| Formula | Space group | System | Method | E_f [eV] |
|---|---|---|---|---|
| Ru2Ni3CuAl6 | P4mm | neutral ruthenium vacancy defect (Vac_{Ru}) (site 2 of 2), 48-atom supercell, elemental reference states | PBEsol | 1.41 |